At the r2SCAN meta-GGA level, the complex formed by an interstitial nitrogen atom and a substitutional carbon atom in diamond cubic Si (charge 0, C1 symmetry, local vibrational mode: the 3rd highest of 5, mainly a stretch of Si-C) shows a fraction of the mode's kinetic energy localized on the defect's C atom of 0.75, a kinetic energy fraction of the mode localized on a Si neighbor at 1.73 Å from the defect N of 0.15, a fraction of the mode's kinetic energy localized on the defect's N atom of 0.05 and an angular deviation from ⟨111⟩ of the motion of the carbon atom in the defect of 25 °.
At the r2SCAN meta-GGA level, the complex formed by a nitrogen-on-oxygen substitution and a calcium-on-hafnium substitution in monoclinic HfO2 (charge +2, at a 3-fold site of O, C1 symmetry, local vibrational mode: the highest of 2) shows a fraction of the mode's kinetic energy localized on the defect's N atom of 0.59, a mode kinetic energy fraction on O at 1.35 Å from the defect's N of 0.28 and a mode kinetic energy fraction on O at 1.38 Å from the defect's N of 0.13.
According to r2SCAN meta-GGA, the complex formed by an interstitial sodium atom and a boron-on-silicon substitution in alpha-quartz SiO2 (charge +1, C1 symmetry, local vibrational mode: the 4th highest of 4, in a phonon gap) (remark: may lie within the host's longitudinal optical band) has a fraction of the mode's kinetic energy on a nearby Si atom (largest contribution among 3 such atoms) of 0.20, a fraction of the mode's kinetic energy localized on the defect's B atom of 0.17, a mode kinetic energy fraction on O at 1.36 Å from the defect's B of 0.16, a squared amplitude of the normalised mass-weighted eigenvector on a nearby Si atom (2nd largest value among 3 such atoms) of 0.11, a mode kinetic energy fraction on O at 1.35 Å from the defect's B of 0.07 and a mode kinetic energy fraction on O at 1.39 Å from the defect's B of 0.07.
At the r2SCAN meta-GGA level, the complex formed by an interstitial nitrogen atom and an interstitial nitrogen atom in 4H-SiC (4H polytype, charge 0, C1 symmetry, local vibrational mode: the 5th highest of 5 found about its light atoms, in a phonon gap) shows an E_kin(atom)/E_kin(mode) for the defect N farther from its nearest C of 0.02.